First-principles data

Zn(C$_{2}$H$_{5}$)(hfac) adsorbed on the Ir(111) surface, hfac: hexafluoroacetylacetonate | r²SCAN+rVV10//rev-vdW-DF2 (remark: the same calculation in rev-vdW-DF2 missed its lab check; some starts fell apart, so it may be short-lived) | adsorption energy, with more negative values meaning stronger binding: -3.47 eV | formation energy referenced to solid Zn and gas-phase CH$_{4}$, H$_{2}$O, HF and H$_{2}$: 8.81 eV
rutile SnO2 (space group P42/mnm), Al on Sn's site, in its lowest form at each charge | r²SCAN (remark: not checked against measurements) | lowest eigenvalue of the elastic dipole tensor in charge state -1, with the Fermi level at the VBM (positive for lattice expansion): -13.8 eV | intermediate principal component of the defect elastic dipole in charge state -1, Fermi energy at the valence-band maximum, positive for a defect that expands the host: -9.7 eV | largest eigenvalue of the defect force-dipole tensor at charge -1, with the Fermi level at the valence band edge (positive when the defect expands the lattice): -7.7 eV